Calculated properties

Crystal; Symmetry; System; Method; Remark; Result
N-vacancy defect near the interface between Al2O3 and GaN(0001); -; d = 1.5 Å from interface 1 into GaN, (0001) Ga-face of GaN abutting Al2O3, NN: 4 Ga; r²SCAN; "one site in one model; not converged with the cell's size; the same calculation in HSE06 missed its lab check"; "effective correlation energy U_eff at charge state -1 1.25 eV; effective correlation energy U_eff at charge state -2 0.10 eV"
gas-phase reaction SiMe3Cl + NH3 → SiMe2Cl(NH2) + CH4; -; -; transition-state theory on CCSD(T)//PBE0-D3(BJ); "not checked against measurements; the barrier from the reactants' complex may be much higher"; "log10(k_obs/s⁻¹) under pseudo-first-order conditions, 100 Pa co-reactant, 200 °C -23.5; log10(k_obs/s⁻¹) under pseudo-first-order conditions, 100 Pa co-reactant, 300 °C -19.0; log10(k_obs/s⁻¹) under pseudo-first-order conditions, 100 Pa co-reactant, 400 °C -15.7"
InGaZnO4 (amorphous, quench rate = 270 K/ps); -; "In atom (neighbours O at 2.07, 2.10, 2.15 and 2.29 Å; nearest metal Zn at 3.16 Å; 2.15 Å from the defect) with the most spin in its sphere at an O vacancy (charge +1; the missing O was bonded to 2 In and 1 Zn; nearest metals Zn at 1.9 Å, In at 2.2 Å, In at 2.5 Å, Zn at 2.8 Å and Zn at 3.1 Å)"; HSE06 on r2SCAN geometries; "a learned potential made the glass; this form is never the stable one in HSE06"; "N_s↑ − N_s↓ in the atom's PAW sphere 0.113 electrons; p-orbital spin population in the atom's PAW sphere 0.067 electrons; on-site d spin population (PAW sphere) 0.007 electrons"
diamond cubic Si; -; Cr_Si; r2SCAN with HSE06 band edges; "a further charge may be stable; a charge may not be stable; this method missed its lab check"; "highest stable charge state 0.00 e; minimum stable charge state -1 e"
lone Ru adatom on an Zr-doped Ru(0001) surface (1/4 of top-layer sites substituted); -; -; transition-state theory on r2SCAN+rVV10; "not checked against measurements; the added element's arrangement is assumed"; "k_hop per path along the easiest direction (T = 25 °C) 2.2e-09 s⁻¹; k_hop per path along the easiest direction (T = 100 °C) 4e-05 s⁻¹; k_hop per path along the easiest direction (T = 250 °C) 3.0 s⁻¹; k_hop per path along the easiest direction (T = 400 °C) 1500 s⁻¹"
gas-phase electron-impact dissociative ionization WOI + e⁻ → I⁺ + WO + 2e⁻; -; -; CCSD(T)//ωB97X-D3(BJ); "not checked against measurements; some of this molecule's thresholds have a large triples correction; includes a large, rough spin-orbit shift; a ground state's spin is unsure"; 0 K thermochemical limit for the reaction 13.21 eV
low-k organosilicate glass (SiCOH) with a 1:3 CH3:Si ratio (Si30C10O55H30 supercell); -; reaction Si-CH3 + H2 → Si-H + CH4 of one molecule with one Si-CH3 bond, at a typical Si–C linkage of 1.84 Å, target Si bonded to 3 O and 1 C, leaving C to 3 H and 1 Si, with Si–C–X angles of 111°, 111° and 111°; r2SCAN+rVV10; "not checked against measurements; the glass is a bond-switching model"; pre-reactive complex energy relative to the separated reactants (free molecule and empty glass) -0.06 eV
TiN; Fm-3m; Mo migration by the vacancy mechanism, on Ti's site, paired with a vacancy of Ti; PBEsol on r2SCAN geometries; not checked against measurements; solute–vacancy binding energy (positive = attractive) 0.13 eV
rock-salt MgO with 1 Be for Mg in 16 formula units; -; (111) film clamped to the lattice of NbN, space group Cm, pseudocubic axes a ≤ b ≤ c; PBEsol on r2SCAN+rVV10 geometries; not checked against measurements; "mean Z*_aa(O) -1.99 e; mean Born charge of oxygen in the b direction -1.99 e; Born effective charge along c averaged over all O ions -1.99 e"
one Hf atom on free-standing monolayer 1T-PtS2 with one S vacancy in the upper face; -; -; rev-vdW-DF2 on r2SCAN+rVV10 geometries; "the same calculation in r2SCAN+rVV10 missed its lab check; a lower state that displaces an atom of the sheet isn't counted; a site away from the opening is lower"; "binding strength at the deepest site, measured from the isolated atom (positive if bound) 7.92 eV; energy of the lowest-energy site referenced to the adatom on the pristine sheet -2.40 eV"
3C-SiC; F-43m; Ag on C's site, charge +3, no free-carrier scattering, 1e20 defects/cm³; r2SCAN + T-matrix and Boltzmann transport; this method missed its lab check on dopants that give free carriers; "mean inverse phonon lifetime at 2 THz from the defect mass difference alone 0.97 ns⁻¹; mean inverse phonon lifetime at 3 THz from the defect mass difference alone 7.6 ns⁻¹; mean inverse phonon lifetime at 4 THz from the defect mass difference alone 51 ns⁻¹; mean inverse phonon lifetime at 6 THz from the defect mass difference alone 350 ns⁻¹; mean inverse phonon lifetime at 8 THz from the defect mass difference alone 88 ns⁻¹; mean inverse phonon lifetime at 12 THz from the defect mass difference alone 71 ns⁻¹"
clean (110) facet of Mo; -; "reaction BuNH2 → C4H10N* + H* (by C-H scission; BuNH2 = butylamine), cell footprint 1.12 nm²"; RPBE//r2SCAN+rVV10; r2SCAN+rVV10 missed its lab check on barriers; "reaction barrier from the adsorbed state 0.90 eV; transition-state energy relative to the separated reactants 0.53 eV"
reconstructed fluorinated monoclinic ZrO2(-111) surface bearing F, after adsorption of 0.8 HF/nm²; -; simulation cell with a 1.33 nm² cross-section parallel to the surface; r2SCAN+rVV10; a rebuilt layer, which a real surface needn't reach; "mean Bader charge before modification of surface Zr bonded to 1 F of the added atoms 2.83 e; post-modification mean Bader charge of surface Zr bound to 1 added F 2.84 e; bond distance before modification, averaged over the intact back bonds to the F and O neighbors of surface Zr that goes on to bind 1 added F 2.133 Å; average length of intact back bonds to F and O after modification, for surface Zr bonded to 1 added F 2.199 Å"
dissociative attachment of a free electron to CdCl2 (gas phase, products CdCl⁻ and Cl); -; -; r2SCAN-D4//ωB97X-D3(BJ); not checked against measurements; 0 K thermochemical limit for the reaction 1.61 eV
reaction Ir(hfac)* → Ir(CF3C(O)CC(CF3)O)* + H* on Ir(211); -; hfac: hexafluoroacetylacetonate; optB88-vdW//rev-vdW-DF2; the same calculation in rev-vdW-DF2 missed its lab check; activation energy from the adsorbed reactant 0.69 eV
indium gallium oxide (amorphous, 3 In per 1 Ga); -; "O atom (bonded to 1 In and 2 Ga; 2.84 Å from the defect) at an O vacancy holding one H (charge -1; as H on metal; the missing O was bonded to 3 In and 1 Ga; nearest metals Ga at 1.3 Å, In at 1.7 Å, In at 2.6 Å, In at 2.6 Å and In at 3.7 Å)"; r²SCAN; "such values missed their lab check; a learned potential made the glass; metals trap two of the electrons, and in HSE06 such forms are almost never as stable as charge +1"; "¹⁷O QCC (C_Q) 5.70 MHz; quadrupole asymmetry parameter η 0.82"
Mo3Al; Pm-3n; randomly distributed substitutional Al on Mo sites, c = 12.0/100 per lattice site, or 16% relative to Mo sites only; LDA on PBEsol geometries; -; N(E_F) 0.55 states/(eV atom)
O-vacancy defect in a-In-Ga-Zn-O of metal composition In:Ga:Zn = 4:2:3 (atomic); -; mean of O bonded to 3 In and 1 Ga; r²SCAN; "a learned potential made the glass; not checked against measurements"; ΔE_site relative to the average oxygen site (charge +2) 0.02 eV
SiMe3Cl adsorbed on α-cristobalite SiO2(101) with 4.9 single silanols per nm²; -; coverage 0.61 per nm², intact; r2SCAN+rVV10; this method missed its lab check; E_ad (negative values indicate attraction to the surface) -0.57 eV
an isolated pair of neutral Na and Ta atoms; -; lowest electronic state found, relative to the separate atoms; scalar-relativistic CCSD(T); not checked against measurements; "potential energy of interaction with the atoms 0.25 Å apart 7659.4 eV; potential energy of interaction with the atoms 0.3 Å apart 4893.5 eV; potential energy of interaction with the atoms 0.35 Å apart 3243.0 eV; potential energy of interaction with the atoms 0.4 Å apart 2241.0 eV; potential energy of interaction with the atoms 0.45 Å apart 1598.9 eV; potential energy of interaction with the atoms 0.5 Å apart 1162.6 eV"
amorphous Si3N4, surface groups: 4.3 NH2/nm² + 4.3 NH/nm²; -; reaction SiMe2Cl2 → SiC2H6Cl* + Cl* (SiMe2Cl2 = dichlorodimethylsilane), 10 Pa gas pressure, 1.16 nm² cell; transition-state theory on rev-vdW-DF2//r2SCAN+rVV10; "this method missed its lab check on sticking probabilities; its edge-sharing tetrahedra may be unusually reactive; one patch of a glass that a learned potential made; the product can fall back, so it assumes a further step that takes 1 s; the slab has a lower form; with estimated vibrations"; "log₁₀ of the net reaction rate per surface site (s⁻¹) at 150 °C, side reactions ignored -5.3; log₁₀ of the net reaction rate per surface site (s⁻¹) at 250 °C, side reactions ignored -6.8; log₁₀ of the net reaction rate per surface site (s⁻¹) at 350 °C, side reactions ignored -7.9; log₁₀ of the net reaction rate per surface site (s⁻¹) at 450 °C, side reactions ignored -8.7"
slab model of the tetragonal HfO2 (100) surface (P42/nmc, free-standing, 8 cation layers); -; indices for (a, b, c) = (3.6, 3.6, 5.2) Å, substitutional NH on O sites, 1 per 37 Å² on each side; LDA on r2SCAN+rVV10 geometries; "not checked against measurements; the film left that phase as it relaxed, and what it became depends on the search"; "area-normalized excess energy ΔE/2A (average of both faces, relative to the crystal and free NH3 and H2O at 0 K) 1.968 J/m²; E_form referenced to monoclinic P21/c bulk and free molecular NH3 and H2O at 0 K 679.3 meV per cation"
surface reaction NiCl(ads) → Ni(ads) + Cl(ads) on Ni/Si-terminated NiSi(111); -; -; harmonic transition-state theory on rev-vdW-DF2; "this method missed its lab check on barriers; the saddle has no imaginary mode on a rigid slab; the surface itself rearranges; the barrier may be too low, as DFT didn't follow the whole path"; "log10(k_1/s⁻¹), forward step, T = 200 °C 5.0; log10(k_1/s⁻¹), forward step, T = 300 °C 6.3; log10(k_1/s⁻¹), forward step, T = 400 °C 7.2; common logarithm of the rate constant of the back reaction in s⁻¹ per site, at 300 °C and unit coverages 4.9"
GaAl7N8; Cm; C_i, chemically ordered alloy, elemental reservoirs (Δμ_i = 0 for all species); r2SCAN with HSE06 band edges; "a lower state may be missing; not checked against measurements"; "defect formation energy at mid-gap 6.34 eV; equilibrium charge state for a mid-gap Fermi level 1 e"
Σ3 (111)[1-10] symmetric tilt grain boundary of CsCl-structured NiAl with substitutional Cu on Ni sites; -; number of solute atoms per unit GB area = 1.76 nm⁻²; r2SCAN + Landauer transport; "this method missed its lab check on pure metals' clean boundaries; may not be converged"; "RA_doped − RA_clean 0.013 fΩ m²; Sharvin-corrected specific resistance 0.712 fΩ m²; 1 − T̄ (T̄ = mean electron transmission probability) 43.5 %; Landauer conductance per unit area 0.6107 ×10¹⁵ S/m²"
the gas-phase dissociative ionization e⁻ + InMe2(nBu) → InMe2 + nBu⁺ (rearranged) + 2 e⁻; -; -; ωB97M-V//ωB97X-D3(BJ); not checked against measurements; 0 K thermochemical limit for the reaction 9.52 eV
cyclo[C(CH2CH3)(SiI2)CHCHCHCH] adsorbed on Ni-terminated δ-Ni2Si(100) (axes b < a < c); -; -; optB88-vdW//rev-vdW-DF2; "the same calculation in rev-vdW-DF2 missed its lab check; some starts fell apart, so it may be short-lived"; reaction energy of formation from gaseous CH4, SiH4, HI and H2 2.34 eV
isolated neutral Ag–Te diatomic system; -; best candidate found for the electronic ground state; scalar-relativistic r2SCAN; -; "ε_HOMO(R = 0.35 Å) -4.62 eV; ε_HOMO(R = 0.4 Å) -4.87 eV; ε_HOMO(R = 0.45 Å) -4.59 eV; ε_HOMO(R = 0.5 Å) -3.79 eV; ε_HOMO(R = 0.6 Å) -3.46 eV; ε_HOMO(R = 0.7 Å) -2.39 eV"
Al3Ti; I4/mmm; random distribution of titanium vacancies, D0_22 phase, defects on 48% of Ti sites, or 12.0 per 100 total sites; GGA-PBEsol; "many defects may have changed form on relaxing; a cell changed shape, which a film might not allow"; "density 2.90 g/cm3; volume change relative to the perfect crystal with the same number of lattice sites (uncertainty at least 0.5 percentage points) -2.7 %"
HfZrO4; Pc; C_O-H_i pair, polar orthorhombic phase, Hf and Zr in alternate (001) planes, charge +3, at a 3-fold site of O, C1 symmetry, local vibrational mode: the 2nd highest of 5, a bend or wag of H across its bond to C; HSE06 at r2SCAN's lattice; the structure may be metastable in r2SCAN; ν_harm 1389 cm⁻¹
isolated neutral K–Ga diatomic system; -; lowest-energy state found, classical scattering from the repulsive branch, K incident on Ga at rest, as a function of laboratory energy; scalar-relativistic r2SCAN; not checked against measurements; "−(1/N)(dE/dx)_n at E = 156 eV 262 eV Å²; −(1/N)(dE/dx)_n at E = 468 eV 448 eV Å²; −(1/N)(dE/dx)_n at E = 1561 eV 754 eV Å²; −(1/N)(dE/dx)_n at E = 4682 eV 1110 eV Å²"
zinc blende InP; F-43m; Al_In, chemical potentials referenced to the elemental phases; rev-vdW-DF2 with HSE06 band edges; not checked against measurements; "defect formation energy at mid-gap -0.92 eV; equilibrium charge state for a mid-gap Fermi level 0.00 e"